When the Al-F complex (substitutional Al and off-center substitutional F on two Mo sites) in Mo [Im-3m] (1.99 Å pair in a 108-site cell, parent sites 2.73 Å apart, 1 host atom common to both first shells, F–Mo coordination number 3) is calculated with RPBE on rescaled r²SCAN geometries (remark: the same calculation in r2SCAN missed its lab check on indium's pairs in Cu and Ag; may include binding to the vacancy beside F; may not be converged with the k-mesh), the pair binding energy (positive when binding is favorable) is 0.208 eV. When 1H-MoS2 monolayer, free-standing, with two side-by-side S vacancies in the upper S plane and one Ag atom is calculated with rev-vdW-DF2 on r²SCAN+rVV10 geometries (remark: the same calculation in r2SCAN+rVV10 missed its lab check), the adsorption energy at the most stable site, relative to the isolated atom (positive = bound) is 2.35 eV, the saddle-point energy for passing through, measured from the free-atom limit is 2.84 eV, the most favorable site energy, adatom on the perfect sheet as reference is -1.64 eV and the energy relative to an adatom on the pristine sheet at the transition state for passing through is 3.55 eV. When V adatom on freestanding O-doped divacancy graphene with 4 O atoms substituted at the vacancy edge is calculated with RPBE on r²SCAN+rVV10 geometries (remark: the same calculation in r2SCAN+rVV10 missed its lab check), the adsorption energy at the most stable site, relative to the isolated atom (positive = bound) is 2.57 eV, the saddle-point energy for passing through, measured from the free-atom limit is -0.72 eV, the most favorable site energy, adatom on the perfect sheet as reference is -1.92 eV and the energy relative to an adatom on the pristine sheet at the transition state for passing through is -0.06 eV. We ran PBEsol on rescaled r²SCAN geometries on the Mn-F pair (Mn on Al's site and F off-centre on a vacant Al site) in Al [Fm-3m] (108-site supercell, 3.32 Å apart, on lattice sites 2.82 Å apart, sharing 1 host neighbour, F beside 3 Al) (remark: the same calculation in r2SCAN missed its lab check on indium's pairs in Cu and Ag; takes r2SCAN's k-mesh correction, which is too large for this functional; may include binding to the vacancy beside F; may not be converged with the k-mesh) and found that its pair binding energy (positive when binding is favorable) is -0.139 eV. When lone copper atom on a free-standing one-layer 1H-MoSe2 membrane with one missing Se atom in the top face is calculated with rev-vdW-DF2 on r²SCAN+rVV10 geometries (remark: the same calculation in r2SCAN+rVV10 missed its lab check), the adsorption energy at the most stable site, relative to the isolated atom (positive = bound) is 3.00 eV, the saddle-point energy for passing through, measured from the free-atom limit is 0.48 eV, the most favorable site energy, adatom on the perfect sheet as reference is -1.78 eV and the energy relative to an adatom on the pristine sheet at the transition state for passing through is 1.70 eV. We ran r2SCAN on the Ti_Al–C_Ni pair with C off-center in NiAl [Pm-3m] (CsCl-type structure, 108-site supercell) (remark: not checked against measurements; the lone C has another site of nearly the same energy; may include binding to the vacancy beside C) and found that its Eb of the most stable configuration found (Eb > 0 for attraction) is 0.895 eV. When Al single atom + V_S(top) + V_S(bottom), nearest pair, in free-standing 1T-HfS2 monolayer is calculated with RPBE on r²SCAN+rVV10 geometries (remark: the same calculation in r2SCAN+rVV10 missed its lab check), the adsorption energy at the most stable site, relative to the isolated atom (positive = bound) is 2.32 eV, the saddle-point energy for passing through, measured from the free-atom limit is -1.26 eV, the most favorable site energy, adatom on the perfect sheet as reference is -0.27 eV and the energy relative to an adatom on the pristine sheet at the transition state for passing through is 0.78 eV. We ran rev-vdW-DF2 on r²SCAN+rVV10 geometries on one Cr atom on free-standing monolayer 1T-TiS2 with two S vacancies, one in each face and as close as they can be (remark: the same calculation in r2SCAN+rVV10 missed its lab check; includes a lasting relaxation of the sheet; the empty opening is metastable; a lower state that displaces an atom of the sheet isn't counted; a site away from the opening is lower) and found that its adsorption energy at the most stable site, relative to the isolated atom (positive = bound) is 3.19 eV and its most favorable site energy, adatom on the perfect sheet as reference is 0.28 eV. When the Al-H pair (Al on Ir's site and interstitial H) in Ir [Fm-3m] (108-site supercell, 4.30 Å apart, sharing 1 host neighbour, H beside 6 Ir) is calculated with RPBE on rescaled r²SCAN geometries (remark: not checked against measurements), the pair binding energy (positive when binding is favorable) is 0.022 eV. We ran HSE06+rVV10 on r²SCAN+rVV10 geometries on one Au atom on free-standing monolayer 1H-WS2 with one W vacancy (remark: the same calculation in r2SCAN+rVV10 missed its lab check) and found that its adsorption energy at the most stable site, relative to the isolated atom (positive = bound) is 3.92 eV and its most favorable site energy, adatom on the perfect sheet as reference is -3.19 eV. When one indium atom on an unsupported 1T-phase PtS2 monolayer with one sulfur vacancy on the upper side is calculated with RPBE on r²SCAN+rVV10 geometries (remark: the same calculation in r2SCAN+rVV10 missed its lab check), the adsorption energy at the most stable site, relative to the isolated atom (positive = bound) is 1.96 eV, the saddle-point energy for passing through, measured from the free-atom limit is 0.59 eV, the most favorable site energy, adatom on the perfect sheet as reference is -0.99 eV and the energy relative to an adatom on the pristine sheet at the transition state for passing through is 1.55 eV. We ran HSE06+rVV10 on r²SCAN+rVV10 geometries on single Y atom on free-standing monolayer 1H-MoS2 with one S of the top layer substituted by O (remark: the same calculation in r2SCAN+rVV10 missed its lab check) and found that its adsorption energy at the most stable site, relative to the isolated atom (positive = bound) is 4.26 eV, its saddle-point energy for passing through, measured from the free-atom limit is 0.14 eV, its most favorable site energy, adatom on the perfect sheet as reference is -1.67 eV and its energy relative to an adatom on the pristine sheet at the transition state for passing through is 2.73 eV. We ran RPBE on r²SCAN+rVV10 geometries on one Ti adatom on unsupported graphene with one missing C atom, under 2% biaxial tension (remark: the same calculation in r2SCAN+rVV10 missed its lab check) and found that its adsorption energy at the most stable site, relative to the isolated atom (positive = bound) is 7.97 eV, its saddle-point energy for passing through, measured from the free-atom limit is -4.44 eV, its most favorable site energy, adatom on the perfect sheet as reference is -6.61 eV and its energy relative to an adatom on the pristine sheet at the transition state for passing through is -3.09 eV. We ran rev-vdW-DF2 on r²SCAN+rVV10 geometries on single tin adatom on suspended monolayer PtSe2 (1T polytype) without defects (remark: the same calculation in r2SCAN+rVV10 missed its lab check; may not be converged) and found that its adsorption energy at the most stable site, relative to the isolated atom (positive = bound) is 2.15 eV and its saddle-point energy for passing through, measured from the free-atom limit is -0.16 eV. We ran RPBE on r²SCAN+rVV10 geometries on single tantalum adatom on suspended monolayer SnS2 (1T polytype) without defects (remark: the same calculation in r2SCAN+rVV10 missed its lab check; may not be converged; a lower state that displaces an atom of the sheet isn't counted) and found that its adsorption energy at the most stable site, relative to the isolated atom (positive = bound) is 8.48 eV. We ran r²SCAN+rVV10 on isolated aluminum atom on a free-standing hexagonal BN monolayer with a quadruple vacancy, formed by removing one N atom and the three atoms bonded to it (remark: this method missed its lab check) and found that its adsorption energy at the most stable site, relative to the isolated atom (positive = bound) is 9.00 eV, its energy relative to bulk Al at its deepest site is -5.27 eV and its most favorable site energy, adatom on the perfect sheet as reference is -8.70 eV. We ran r²SCAN+rVV10 on single Y atom on freestanding pristine monolayer InSe (remark: this method missed its lab check; may not be converged; a lower state that displaces an atom of the sheet isn't counted) and found that its adsorption energy at the most stable site, relative to the isolated atom (positive = bound) is 4.00 eV and its energy relative to bulk Y at its deepest site is 0.34 eV. We ran PBEsol on rescaled r²SCAN geometries on a pair of substitutional In and Pt atoms on the Cu sublattice of Cu [Fm-3m] (cell with 108 lattice sites, actual separation 3.56 Å, nominal site separation 3.57 Å, 4 mutual host neighbours) (remark: the same calculation in r2SCAN missed its lab check on indium's pairs in Cu and Ag) and found that its pair binding energy (positive when binding is favorable) is 0.029 eV. We ran HSE06+rVV10 on r²SCAN+rVV10 geometries on one Al atom on free-standing monolayer 1H-MoS2 with O substituting both S atoms of one column (remark: the same calculation in r2SCAN+rVV10 missed its lab check) and found that its adsorption energy at the most stable site, relative to the isolated atom (positive = bound) is 2.45 eV, its saddle-point energy for passing through, measured from the free-atom limit is 0.93 eV, its most favorable site energy, adatom on the perfect sheet as reference is -0.77 eV and its energy relative to an adatom on the pristine sheet at the transition state for passing through is 2.61 eV. When unsupported single-layer h-BN containing one N monovacancy (V_N) with a single P atom on it (the relaxed defect's two sides differ, and one is called the upper) is calculated with r²SCAN+rVV10 (remark: barely checked against measurements), the adsorption energy at the most favorable site (isolated-atom reference, positive if exothermic) is 7.32 eV and the energy relative to an adatom on the pristine sheet (at its deepest site) is -7.18 eV. We ran r²SCAN+rVV10 on rev-vdW-DF2 geometries on Mo adatom on a free-standing 1H-NbS2 monolayer with a V_S2 column vacancy (top and bottom S of the same column missing) (remark: this method missed its lab check; noisy, as this method makes the sheet falsely magnetic) and found that its adsorption energy at the most stable site, relative to the isolated atom (positive = bound) is 5.00 eV, its saddle-point energy for passing through, measured from the free-atom limit is -2.68 eV, its most favorable site energy, adatom on the perfect sheet as reference is -0.82 eV and its energy relative to an adatom on the pristine sheet at the transition state for passing through is 1.49 eV. When W adatom on free-standing single-layer 1H-MoS2 with a 21.8° tilt boundary of 5- and 7-fold rings containing Mo-Mo bonds is calculated with HSE06+rVV10 on r²SCAN+rVV10 geometries (remark: the same calculation in r2SCAN+rVV10 missed its lab check), the adsorption energy at the most stable site, relative to the isolated atom (positive = bound) is 7.36 eV, the saddle-point energy for passing through, measured from the free-atom limit is -6.37 eV, the most favorable site energy, adatom on the perfect sheet as reference is -5.52 eV and the energy relative to an adatom on the pristine sheet at the transition state for passing through is -4.53 eV. We ran r²SCAN+rVV10 on single Sn atom on suspended graphene with a hexavacancy (one C6 ring missing) whose 6 rim atoms are each saturated with one F (remark: this method missed its lab check; a lower state that displaces an atom of the sheet isn't counted) and found that its adsorption energy at the most stable site, relative to the isolated atom (positive = bound) is 0.47 eV, its energy relative to bulk Sn at its deepest site is 2.92 eV and its most favorable site energy, adatom on the perfect sheet as reference is 0.00 eV. We ran RPBE on r²SCAN+rVV10 geometries on single Pt atom on free-standing monolayer 1H-WSe2 with one Se of the top layer substituted by O (remark: the same calculation in r2SCAN+rVV10 missed its lab check) and found that its adsorption energy at the most stable site, relative to the isolated atom (positive = bound) is 1.77 eV, its saddle-point energy for passing through, measured from the free-atom limit is 1.27 eV, its most favorable site energy, adatom on the perfect sheet as reference is -0.03 eV and its energy relative to an adatom on the pristine sheet at the transition state for passing through is 3.01 eV. When one Na atom on free-standing monolayer 1T-TiS2 with two S vacancies, one in each face and as close as they can be is calculated with HSE06+rVV10 on r²SCAN+rVV10 geometries (remark: the same calculation in r2SCAN+rVV10 missed its lab check; includes a lasting relaxation of the sheet; the empty opening is metastable), the adsorption energy at the most stable site, relative to the isolated atom (positive = bound) is 2.91 eV, the saddle-point energy for passing through, measured from the free-atom limit is -0.99 eV, the most favorable site energy, adatom on the perfect sheet as reference is -0.13 eV and the energy relative to an adatom on the pristine sheet at the transition state for passing through is 1.79 eV. We ran r²SCAN+rVV10 on one Fe atom on free-standing monolayer 1T-PtSe2 with two Se vacancies, one in each face and as close as they can be (remark: this method missed its lab check) and found that its adsorption energy at the most stable site, relative to the isolated atom (positive = bound) is 4.88 eV, its saddle-point energy for passing through, measured from the free-atom limit is -4.03 eV, its energy relative to bulk Fe at its deepest site is 0.01 eV, its transition-state energy for passing through the sheet, relative to bulk Fe is 0.85 eV, its most favorable site energy, adatom on the perfect sheet as reference is -2.71 eV and its energy relative to an adatom on the pristine sheet at the transition state for passing through is -1.86 eV. We ran RPBE on r²SCAN+rVV10 geometries on Ti adatom on freestanding h-BN monolayer with a B vacancy, biaxially stretched by 6% (remark: the same calculation in r2SCAN+rVV10 missed its lab check) and found that its adsorption energy at the most stable site, relative to the isolated atom (positive = bound) is 11.49 eV and its saddle-point energy for passing through, measured from the free-atom limit is -11.16 eV. When one Y atom on a free-standing GaS monolayer missing one S atom from its upper face is calculated with r²SCAN+rVV10 (remark: this method missed its lab check; may not be converged; a lower state that displaces an atom of the sheet isn't counted), the adsorption energy at the most stable site, relative to the isolated atom (positive = bound) is 4.20 eV, the energy relative to bulk Y at its deepest site is 0.14 eV and the most favorable site energy, adatom on the perfect sheet as reference is -2.49 eV. We ran HSE06+rVV10 on r²SCAN+rVV10 geometries on an isolated Li atom on suspended graphene with a 555-777 reconstructed double vacancy (remark: the same calculation in r2SCAN+rVV10 missed its lab check) and found that its adsorption energy at the most stable site, relative to the isolated atom (positive = bound) is 2.73 eV, its saddle-point energy for passing through, measured from the free-atom limit is 0.08 eV, its most favorable site energy, adatom on the perfect sheet as reference is -1.40 eV and its energy relative to an adatom on the pristine sheet at the transition state for passing through is 1.40 eV. When one nickel atom on free-standing graphene with a six-atom hole (one ring) whose 6 rim atoms are replaced by nitrogen is calculated with r²SCAN+rVV10 (remark: this method missed its lab check), the adsorption energy at the most stable site, relative to the isolated atom (positive = bound) is 4.50 eV, the energy relative to bulk Ni at its deepest site is 0.35 eV and the most favorable site energy, adatom on the perfect sheet as reference is -3.30 eV. When Hf adatom on free-standing 1L 1H-MoSe2 with a V_Mo + 3V_Se defect complex of adjacent sites, cut from the upper face is calculated with HSE06+rVV10 on r²SCAN+rVV10 geometries (remark: the same calculation in r2SCAN+rVV10 missed its lab check), the adsorption energy at the most stable site, relative to the isolated atom (positive = bound) is 8.52 eV and the most favorable site energy, adatom on the perfect sheet as reference is -6.31 eV. We ran r²SCAN+rVV10 on one Cr atom on defect-free freestanding single-layer 1H-MoS2 (remark: this method missed its lab check) and found that its adsorption energy at the most stable site, relative to the isolated atom (positive = bound) is 1.37 eV, its saddle-point energy for passing through, measured from the free-atom limit is 1.71 eV, its energy relative to bulk Cr at its deepest site is 2.38 eV and its transition-state energy for passing through the sheet, relative to bulk Cr is 5.46 eV.